Calculations on the (010) surface of BaAg2Te2 (Pnma) (9.2 Å film) with HISS yield an E_vac − E_VBM of 4.9 eV.
With PBEsol, we obtain for dicobalt germanide (P4/nmm) an a-axis lattice constant of 3.491 Å and a c-axis lattice parameter of 5.826 Å.